First-principles data

Within MACE-MPA-0+D3(BJ) (machine-learned potential), triclinic HfZrTi6O16 [P1] is found to have a heat of formation of -3.31 eV atom⁻¹.